DFT results

With ωB97M-V//ωB97X-D3(BJ), we obtain for gaseous Ir(OMe)2 (name: dimethoxoiridium) a Ir 5d share of the extra electron's orbital in the relaxed anion of 99 % and a root-mean-square radius of the extra electron's orbital in the relaxed anion of 1.1 Å.
Calculations on an O atom (bonded to 1 In, 2 Ga and 1 Zn; 3.30 Å from the defect) at interstitial H (charge -1; as a hydroxyl; nearest metals Ga at 2.4 Å, Zn at 2.5 Å, In at 2.5 Å, Zn at 3.0 Å and In at 3.0 Å) in low-density amorphous InGaZnO4 (4.75 g/cm³) with LAK on r2SCAN geometries (remark: such values missed their lab check; a learned potential made the glass; it may ionize in a larger cell; metals trap two of the electrons, and in HSE06 such forms are almost never as stable as charge +1) yield a quadrupole coupling C_Q of ¹⁷O of -3.33 MHz.
With B2GP-PLYP-D3(BJ)//ωB97X-D3(BJ), we obtain for the gas-phase dissociative electron attachment e⁻ + Cu(hfac) → Cu + hfac⁻ (hfac: hexafluoroacetylacetonato) (remark: not checked against measurements) a thermochemical threshold energy at 0 K of -0.23 eV.
With RPBE + transition-state theory with r2SCAN vibrations, we obtain for the calcium vacancy (V_Ca) in rhombohedral CaSi2 (R-3m) (remark: the same calculation in r2SCAN missed its lab check on diffusion in compounds) a log10 of the defect's own diffusion coefficient in cm²/s at 300 °C (in the basal plane) of -11.1.